α-cristobalite SiO2(101) with 4.9 single silanols per nm², reaction O-Ta(NtBu)(NMe2)2* + NH3 → O-Ta(NtBu)(NH2)(NMe2)* + HNMe2 (co-reactant's ligand exchange; following O-H* + Ta(NtBu)(NMe2)3 → O-Ta(NtBu)(NMe2)2* + HNMe2; the grafted Ta is bonded to one O of the surface), 1.63 nm² cell; rev-vdW-DF2//r²SCAN+rVV10 (remark: r2SCAN+rVV10 missed its lab check on barriers; a lower path may exist); activation barrier (from the adsorbed state) 0.91 eV; transition-state energy (relative to the separated reactants) 0.26 eV; reverse barrier (from the adsorbed products) 0.62 eV; overall barrier (largest rise from any state to a later one, desorption included) 0.91 eV